Compound	Case	Method	Remark	EB(Co 2p3/2) − EB(substrate Co 2p3/2) [eV]	ΔBE_initial(Co 2p3/2) vs. substrate peak [eV]	Co 2p3/2 final-state shift vs. the substrate line [eV]
pristine cobalt (0001) substrate	surface Co atom (bonded to 9 Co, and to B of the adsorbate; level with the adsorbate-free surface's top heavy atom) beside the adsorbed product of the step B2H6 → H* + B2H5* (B2H6 dissociates at its B-H bond), adsorbate coverage of 1.19 per nm²	r2SCAN ΔSCF on r2SCAN+rVV10 geometries	its lab check passed, but had no case like this; the product may have lower forms; about the mean of a spin-split line	-0.05	-0.09	0.04